Calculated properties

1. Rb2AgAsCl6 [Fm-3m]: r2SCAN+rVV10 distance to the next valence band 0.99 eV
2. La3Au2Zn2Si4 [Immm]: r²SCAN shear modulus 54.9 GPa, Young's modulus 138 GPa, Poisson ratio 0.26, density 7.53 g/cm³, hydrostatic bulk modulus 93.5 GPa, universal anisotropy index 0.14
3. CaAg10Zn2 [No. 69]: r²SCAN interband ε2 (3 eV) 2.3, interband ε2 (5 eV) 4.2
4. Ba2CaIr [Immm]: r2SCAN+rVV10 interband ε2 (3 eV) 8.2, interband ε2 (5 eV) 2.9
5. Th(AsO4)Br [C2/m]: r²SCAN distance to the next valence band 0.49 eV
6. MgHf2FeIr2Al2 [P-4m2]: r²SCAN plasma frequency 2.61 eV, rms Fermi velocity 3.04 ×10⁵ m/s, resistivity times mean free path 23.2 ×10⁻¹⁶ Ω m², lowest plasma frequency 2.46 eV, highest plasma frequency 2.69 eV, resistivity times mean free path along best axis 21.9 ×10⁻¹⁶ Ω m²
7. Ag6ZnSn [No. 2]: r²SCAN unscreened plasma energy of free electrons 6.04 eV, least unscreened plasma energy over polarisations 5.77 eV, lowest plasmon 7.39 eV, plasmonic quality −ε1/ε2 at 633 nm 1.3, sunlight absorbed by an opaque piece 23 %, daylight through a 10 nm film 29 %
8. SrAu3Sc4O12 [Im-3]: r²SCAN magnetic moment 0.05 μB per atom
9. Mg2Ni3Ir [R-3m]: r²SCAN permittivity at 633 nm (ε1) -11, permittivity at 633 nm (ε2) 20
10. CsI4 [No. 14]: r2SCAN+rVV10 gap slope with pressure -95.4 meV/GPa, theoretical gap slope with log volume 1.08 eV, theoretical least direct gap slope with log volume 0.73 eV, hydrostatic bulk modulus 11.3 GPa
11. KHF [C2/m]: r2SCAN+rVV10 electron effective mass 1.30 electron masses
12. CuSn2TeS3 [No. 166]: r2SCAN+rVV10 elastic constant (C11) 123 GPa, elastic constant (C12) 46.7 GPa, elastic constant (C13) 26.7 GPa, elastic constant (C33) 49.3 GPa, elastic constant (C44) 11.1 GPa, elastic constant (C14) -0.4 GPa
13. Sc6ZnP2S3 [No. 12]: r²SCAN nearest neighbours (Sc–S) 2.59 Å, nearest neighbours (Sc–P) 2.60 Å, nearest neighbours (Sc–Zn) 2.67 Å
14. ordered Mg7Ga0.5Al0.5 [No. 187]: r²SCAN width of hyperbolic range 0.00 eV, mean interband ε2 from 800 to 2500 nm 87
15. barium tellurite [No. 4]: r2SCAN + spin-orbit coupling valence spin splitting 3 meV, conduction spin splitting 21 meV, conduction spin splitting coefficient α 0.23 eV Å
16. Ti5NbSb2 [No. 115]: r²SCAN shear modulus 63.4 GPa, Young's modulus 163 GPa, Poisson ratio 0.29, density 6.66 g/cm³, hydrostatic bulk modulus 128 GPa, universal anisotropy index 0.49